We ran DFT (PBEsol) on Cu substituting for Nb in delta′-NbN in P63/mmc (1 in 18) and found that its substitutional energy is 3.55 eV. When Sc4Ru3Ga in R-3m is calculated with DFT (r2SCAN), the average DOS within approximately ±0.4 eV of the Fermi level is 0.463 states/eV per atom. When Ta3Nb4N7 in I4/mmm is calculated with DFT (PBEsol), the compression modulus is 341 GPa. When UWC2 in Pnma is calculated with DFT (r2SCAN), the average DOS within approximately ±0.4 eV of the Fermi level is 0.935 states/eV per atom. We ran DFT (r2SCAN) on La3Pt4 in R-3 and found that its average DOS within approximately ±0.4 eV of the Fermi level is 0.481 states/eV per atom. We ran hybrid DFT (HSE06) on In2GaAl3N6 in Pm and found that its calculated largest gap near EF is 2.542 eV and its calculated E_LUMO − E_HOMO is 2.542 eV. When Sc5Ag4Cd in P4/mmm is calculated with vdW-DF2, the average volume per atom is 21.9 Å^3/atom. We ran DFT (r2SCAN) on substitutional Cl on the O site (ClO) (site 1 of 7) in Y3TaO7 in P-1 (1 in 28) and found that its substitutional energy is 3.65 eV. We ran DFT (r2SCAN) on a neutral In-site vacancy (VIn) in Zr2TiIn in P4/mmm (32-atom cell) and found that its average DOS within approximately ±0.4 eV of the Fermi level is 1.106 states/eV per atom. When InAl4N5 in I4/m is calculated with hybrid DFT (HSE06), the unit-cell edge length a is 6.592 Å, the c-axis length is 4.211 Å, the theoretical density is 5.313 g/cc, the average nearest-neighbor distance is 1.988 Å and the mean nearest-neighbour (NN) distance of indium for a coordination number of 6 is 2.179 Å. When a sheet of Nb2MoTe6 in C2/m (2 layers) is calculated with rev-vdW-DF2, the average DOS within approximately ±0.2 eV of the Fermi level is 0.402 states/eV per atom. We ran DFT (r2SCAN) on FeCoB2 in P21/c (remark: doubtful: it includes the strain energy of another functional's geometry) and found that its heat of formation is -0.23 eV per atom.